{"compound": "AuGa3", "space_group": "Amm2", "method": "PET-OMAD-S (machine-learned potential)", "remark": "doubtful: it relaxed to a cell whose proportions differ from the given one's by over 8%", "enthalpy of formation [eV/atom]": -0.06}
{"compound": "Al2B2N3P", "space_group": "P3m1", "method": "PBE+D3(BJ)", "remark": "doubtful", "enthalpy of formation [eV/atom]": -0.21}
{"compound": "spinel N4Sn3", "space_group": "Fd-3m", "method": "SevenNet-l3i5 (machine-learned potential)", "enthalpy of formation [eV/atom]": 0.16}
{"compound": "K2Mg5Sn3", "space_group": "I4/mmm", "method": "PET-OMAD-S (machine-learned potential)", "enthalpy of formation [eV/atom]": -0.24}